Computed values

compound; symmetry; theory; shear modulus [GPa]; Young's modulus [GPa]
VMn; Pm-3m; r²SCAN; 81; 187